DFT results

HSE06+SOC predicts that Ba3CrO6 in Cmc21 (remark: The electrons are so heavy that they may hop rather than move in bands, which the calculation assumes) has a carrier concentration n = p in the undoped material at 900 K of 1.7e+16 per cm³.
DFT-r2SCAN predicts that Lu2Ti2O7 (lutetium dititanate) in C2/m has a constant-volume specific heat (Cv, 298 K) of 0.373 J/g·K.